First-principles data

ωB97M-V//r2SCAN+rVV10 run on fluorinated (0001)-oriented alpha-phase Al2O3, fluorine areal density 15.3×10¹⁴ cm⁻², reaction Al* + 3 F* → Al vacancy + AlF3(g) at a top Al atom (originally bonded to 3 O and 3 F), 1.37 nm² surface cell (remark: not checked against measurements) finished: etch product desorption energy = 4.67 eV
RPBE ΔSCF on r2SCAN+rVV10 geometries run on clean Mo(110) surface, C atom (in C4H10AlO; bonded to 3 H and Al) of reacted AlMe2(OiPr) (split into C4H10AlO (on Mo) and CH3 (on Mo)), areal coverage of 0.89 per square nanometer (remark: its lab check passed, but had no case like this; other products may be lower; the hole is probably overscreened in this small cell; a charge-transfer final state, so the main line may lie higher) finished: C 1s core-level binding energy relative to E_F (calibrated against one experimental peak) = 283.83 eV
DFT (r2SCAN) run on low-density a-InGaZnO4 model with ρ = 4.75 g·cm⁻³, Ga atom (bonded to 5 O; 3.35 Å from the defect) at an O vacancy holding one H (charge +1; as H on metal; the missing O was bonded to 1 In, 1 Ga and 2 Zn; nearest metals Zn at 1.7 Å, Zn at 1.9 Å, Ga at 2.2 Å, In at 2.5 Å and Zn at 3.1 Å) (remark: such values missed their lab check; a learned potential made the glass) finished: ⁷¹Ga NMR quadrupolar coupling parameter C_Q = 18.2 MHz, asymmetry η_Q of the quadrupole coupling tensor = 0.16
scalar-relativistic LDA run on isolated system of one neutral lithium atom and one neutral cadmium atom, lowest electronic state found, head-on collision, vs. center-of-mass energy (remark: not checked against measurements) finished: r_min at 1000 eV = 0.3277 angstrom, r_min at 3000 eV = 0.1951 angstrom
HSE06-D3(BJ)//r2SCAN+rVV10 run on β-Si3N4(0001) with 6.0 NH2 and 6.0 NH per nm², etch step (*N)2GeF2 + HCl(g) → (*N)GeClF2 + *NH (HCl breaking the Ge-N back bond; once the site has reacted with 1 HF; Ge in place of the reacting Si atom; the site also has a dative bond to *NH2), 1.50 nm² cell finished: calculated initial thin-slab band gap including surface states = 4.49 eV, HOMO level of the slab before the etch step (E_vac = 0) = -5.33 eV, slab LUMO energy vs. vacuum before the reaction step = -0.84 eV
RPBE on r2SCAN geometries run on Ta2N [P-31m], Ni on N's site, the lowest of the inequivalent sites, rich limits set by the pure elements or spontaneous vacancies, ignoring other compounds (remark: not checked against measurements) finished: dissolution energy of Ni from bulk Ni (Ta-rich) = 2.40 eV, dissolution energy of Ni from bulk Ni (N-rich) = 4.75 eV
a collision-limit estimate on PBE0-D3(BJ) run on gas-phase reaction ZrCl3(OMe) → ZrCl3 + OMe (remark: not checked against measurements) finished: log10 of the upper-bound first-order rate constant (s⁻¹) in the high-pressure limit at 200 °C = -32.9, log10 of the upper-bound first-order rate constant (s⁻¹) in the high-pressure limit at 300 °C = -23.9, log10 of the upper-bound first-order rate constant (s⁻¹) in the high-pressure limit at 400 °C = -17.6
a collision-limit estimate on ωB97M(2)//PBE0-D3(BJ) run on the gas-phase reaction SiH2(py) → SiH2 + pyridine, py: pyridine (remark: not checked against measurements) finished: log10 of the upper-bound first-order rate constant (s⁻¹) in the high-pressure limit at 200 °C = 3.5, log10 of the upper-bound first-order rate constant (s⁻¹) in the high-pressure limit at 300 °C = 5.9, log10 of the upper-bound first-order rate constant (s⁻¹) in the high-pressure limit at 400 °C = 7.6
r2SCAN+rVV10 run on polar o-phase (Pca21) Hf0.5Zr0.5O2 (100) film with 6 layers of metal ions and vacuum on both sides, polar axis c, Hf and Zr in alternate planes, with 1 × (3 O replaced by 2 N) on each face per 26 Å² cell (remark: not checked against measurements; the k-mesh can miss a band edge) finished: ionisation potential at the positive polar surface = 6.36 eV, VBM depth below the vacuum level of the negative polar face = 6.62 eV, P+ surface electron affinity = 3.38 eV, E_vac − E_CBM at the negative polar face = 3.64 eV, calculated VBM–CBM gap (counting any surface states) = 2.98 eV
transition-state theory on ωB97M-V//r2SCAN+rVV10 run on AlN(0001), with NH2 on three in four of the top Al atoms and NH3 on the rest, reaction N-H* + MoO2(acac)2 → N-MoO(OH)(acac)2* (MoO2(acac)2 = bis(acetylacetonato)dioxomolybdenum), 1.00 nm² cell, gas at 10 Pa (remark: r2SCAN+rVV10 missed its lab check on sticking probabilities; a higher saddle may lie on the way; crowded by its periodic images; other bonds change too; the polar slab has an unscreened field; the product can fall back, so it assumes a further step that takes 1 s; with estimated vibrations) finished: log10 of net reaction events per site per second at 150 °C, disregarding competing reactions = -9.8, log10 of net reaction events per site per second at 250 °C, disregarding competing reactions = -11.0, log10 of net reaction events per site per second at 350 °C, disregarding competing reactions = -12.0, log10 of net reaction events per site per second at 450 °C, disregarding competing reactions = -12.7
ωB97M-V//PBE0-D3(BJ) run on gas-phase reaction SiMe2(NMe2)2 → SiHMe2(NMe2) + MeN=CH2 (remark: not checked against measurements) finished: H_TS − H_reactants at 298 K, single step = 327.8 kJ mol⁻¹, G_TS − G_reactants at 298 K and 1 bar, single step = 331 kJ mol⁻¹, G_TS − G_reactants at 500 K and 1 bar, single step = 332 kJ mol⁻¹, G_TS − G_reactants at 700 K and 1 bar, single step = 333 kJ mol⁻¹
PBEsol + Landauer transport run on 1/2[1 -1 1] APB on the (3 1 0) plane of CsCl-type RuAl (remark: the same calculation in r2SCAN missed its lab check on pure metals' clean boundaries) finished: resistance–area product (RA) = 2.14 fΩ m², mean reflection coefficient for electrons = 73.8 %, area-normalized Landauer conductance = 0.3458 ×10¹⁵ S/m²
r2SCAN+rVV10 on rescaled rev-vdW-DF2 geometries run on Ti in place of one Cu atom 3.7 Å below the Cu(110) surface (remark: the same calculation in rev-vdW-DF2 missed its lab check on pure metals) finished: energy to replace one copper atom with titanium using the elemental solids as reservoirs = 0.33 eV
HISS run on O vacancy in amorphous In–Ga–O with a cation ratio In:Ga of 3:1, simulation cell of 180 atoms, sample ID 2 (remark: a learned potential made the glass; not checked against measurements) finished: thermodynamic (+2/0) level measured downwards from the conduction band minimum, with the site optimized separately for each charge state = -0.35 eV
PBE0-D3(BJ)//ωB97X-D3(BJ) run on gas-phase dissociative electron attachment e⁻ + NsBu2 → CH3CH2CHNCH(CH3)CH2CH3 + CH3⁻, parent molecule: di-sec-butylaminyl radical (remark: not checked against measurements) finished: reaction threshold energy from thermochemistry at 0 K = 1.00 eV
RPBE//rev-vdW-DF2 run on the reaction HBr* + O* → OH* + Br* on Si-terminated Mo3Si(110) (remark: no saddle was found on the path; the top lies below the separated reactants or products) finished: top of the proposed energy profile, referenced to the individually adsorbed reactants = -0.06 eV
DFT (PBEsol) run on polar orthorhombic (Pca21) HfO2 with La on 12.5% of the cation sites and F on 6.25% of the anion sites, fully relaxed, single Hf28La4O60F4 SQS (remark: not checked against measurements) finished: lattice parameter a = 5.296 angstrom, lattice constant b = 5.095 angstrom, cell parameter c = 5.151 angstrom
r2SCAN+rVV10 run on fluorinated β-Ga2O3(010), with 11.6 F per nm², ligand transfer F* + BCl3 → Cl* + BFCl2, which hands Cl to a top Ga atom (originally bonded to 3 F and 2 O; already with 2 Cl in place of as many F), 1.37 nm² cell (remark: the surface is metastable, as it has a lower form) finished: zero-point vibrational energy correction to the adsorption energy before reaction = 0.04 eV
CCSD(T)//ωB97X-D3(BJ) run on gaseous CFCl2Br, name: bromodichlorofluoromethane (remark: not checked against measurements) finished: adiabatic IE to a weakly bound cationic complex of fragments = 10.50 eV, electron affinity E(optimized neutral) − E(optimized anion) = 1.19 eV
r2SCAN with HSE06 band edges run on alpha-TeO2 [P41212], Mo on Te's site finished: maximum stable charge state = 2 e, minimum stable charge state = -2 e
RPBE at r2SCAN's lattice run on 4H-carborundum [P63mc], C_Si-O_i associate, 4H polytype, charge 0, C1 symmetry, local vibrational mode: the highest of 6, an asymmetric C-O-Si stretch finished: vibrational frequency in the harmonic approximation = 1200 cm^-1
rev-vdW-DF2 run on SiH(ads) on Ir(211) (remark: this method missed its lab check) finished: formation energy w.r.t. SiH4(g) + H2(g) = -2.87 eV
r2SCAN+rVV10 run on orthorhombic antipolar HfO2 (space group No. 61, Pbca) containing lutetium on 12.5% and niobium on 12.5% of its cation sites, fully relaxed, single Hf24Lu4Nb4O64 SQS (remark: not checked against measurements) finished: ΔE vs. Pca2_1 = -17.1 meV per formula unit
DFT (PBEsol) run on GaN(0001), with OH on three in four of the top Ga atoms and H2O on the rest, band of the torsion of OH bonded to Ga (mixed with the Ga-O stretch of OH2 bonded to Ga; the 3rd highest in wavenumber of 4 such; 2 modes per cell), 1.0 nm² cell (remark: not checked against measurements; the slab has an unscreened polarization field) finished: I_IR per cell (E ⊥ surface) = 4.0 km/mol